Calculated properties

## rutile stannic oxide(001) surface [P4<sub>2</sub>/mnm, #136], 6.4 Å film
DFT-r2SCAN results
ionization energy: 7.18 eV
experimental value: SnO2 (P42/mnm): ionisation energy = 8.6 eV